[r2SCAN] SrZrO3 (Imma): static dielectric constant = 40.1 [expt.: SrZrO3 (Pnma): static permittivity 38 (ceramic, 293 K)]
[HSE06 with spin–orbit coupling] α-Bi2O3 (P21/c), electrons: peak thermoelectric power factor per relaxation time at room temperature = 12 ×10¹⁰ W/(m K² s), peak thermoelectric power factor per relaxation time at 600 K = 28 ×10¹⁰ W/(m K² s), peak thermoelectric power factor per relaxation time at 900 K = 36 ×10¹⁰ W/(m K² s)